Calculated properties

Interstitial Cu in Na4BiNb3O12 [R-3] was studied in r²SCAN, where its binding energy (BE) of one additional Cu atom equals -0.47 eV, its volume occupied by a single inserted Cu atom equals 17.1 Å3 and its total magnetic moment of the cell with one extra Cu atom relative to the pristine cell equals 1 μB.
The (111) surface plane of A15 Nb<sub>3</sub>Pt [#223] was studied in r²SCAN, where its work function φ equals 3.9 eV.
Within r2SCAN+rVV10, Hg<sub>2</sub>Mo<sub>3</sub>I<sub>7</sub>Br [#2] is found to have an atomic volume of 33 Å³/atom.
The (110) surface of GaSnSbO6 [P42nm] was studied in r²SCAN, where its surface energy per unit area equals 1.3 J/m².
Within r²SCAN, MnCo<sub>3</sub>Al<sub>2</sub> [#123] is found to have a crystal density of 6.87 g/cm3, an E<sub>hull</sub> (compound itself excluded from the hull) of 28 meV/atom, an E<sub>coh</sub> per atom of 4.49 eV/atom and an electronic density of states at the Fermi level N(E<sub>F</sub>) of 0.34 per eV per atom.
The (110) surface plane of LaNiGa<sub>7</sub> [#63] (no spin) was studied in r²SCAN, where its surface energy per unit area equals 0.8 J/m².
Within HSE, Be<sub>3</sub>TeSe<sub>2</sub> [#44] is found to have a calculated band-gap energy of 2.8 eV.
Mn<sub>2</sub>IrB<sub>5</sub> [#164] was studied in r²SCAN, where its atomic volume equals 8 Å³/atom.
Within r2SCAN+U, Gd2FeSbO7 [Imma] is found to have a G of 98 GPa and a Young's modulus of 250 GPa.
Ga<sub>5</sub>O<sub>6</sub>N [#186] was studied in r2SCAN+rVV10, where its G equals 61 GPa and its Young's modulus equals 162 GPa.
Within r²SCAN, Pb4PtIr3O14 [C2/m] is found to have an E<sub>f</sub> of -1.0 eV/atom.
La<sub>12</sub>Cu<sub>11</sub>CoO<sub>36</sub> [#2] was studied in HSE (remark: the magnetic order is undecided), where its max. atomic moment equals 2.93 μB and its net magnetization equals 0.03 T.
Sr<sub>5</sub>TeSe<sub>4</sub> [#166] was studied in HSE, where its calculated band-gap energy equals 2.5 eV.
Within the study of a defect in DD-RSH-CAM (with r2SCAN's lattice and size correction), a vacancy on the phosphorus sublattice (V<sub>P</sub>) in KMg<sub>4</sub>P<sub>3</sub> [#166] is found to have an energy distance from the anion vacancy's deepest charge transition level to the closer band edge with the DD-RSH-CAM hybrid functional of 0.67 eV.
Within r²SCAN, the (10-10) surface plane of Zr<sub>3</sub>WOs<sub>3</sub> [#148] is found to have a surface energy per unit area of 2.6 J/m².
Within r²SCAN, ErRh3Ge2 [Imma, #74] is found to have an E<sub>f</sub> of -0.9 eV/atom.
Within r²SCAN, the (101) surface of Cu2Ga2TeSe3 [C2] is found to have a surface energy per unit area of 0.4 J/m².
Within r²SCAN, La<sub>2</sub>CuAu<sub>3</sub> [#44] is found to have an E<sub>f</sub> of -0.8 eV/atom.
Within r2SCAN+U, Ni<sub>9</sub>MnO<sub>10</sub> [#12] is found to have a crystal density of 6.63 g/cm3 and an E<sub>hull</sub> (compound itself excluded from the hull) of 5 meV/atom.
Within r2SCAN+rVV10, with faces that a learned potential relaxed and DFT didn't, SrBi<sub>2</sub>O<sub>4</sub> [#135] is found to have a formation energy of a 5 nm nanoparticle from MLIP-relaxed slabs (no DFT relaxation) of -1.686 eV/atom.
Within r²SCAN, CrPaO<sub>5</sub> [#57] is found to have an atomic volume of 13 Å³/atom.
The (110) surface plane of La<sub>3</sub>Mg<sub>4</sub>Cd<sub>4</sub>Hf<sub>2</sub>Ta<sub>3</sub>O<sub>24</sub> [#1] was studied in r²SCAN, where its surface energy per unit area equals 1.3 J/m².
La<sub>2</sub>YMgO<sub>5</sub>Cl [#14] was studied in r2SCAN+rVV10, where its bulk modulus B<sub>0</sub> equals 96 GPa.
CaNdNiTaO<sub>6</sub> [#7] was studied in r2SCAN+U, with HSE06's ε∞, where its static dielectric constant κ equals 19.